Q: What does r²SCAN+rVV10 give for Ag3TeI (space group Pmn21)?
A: The calculated energy band gap is 0.3 eV.

Task: estimate the GW (G₀W₀@r²SCAN) result for AgBaLuSe3 (space group No. 63).
Answer: calculated energy band gap 2.5 eV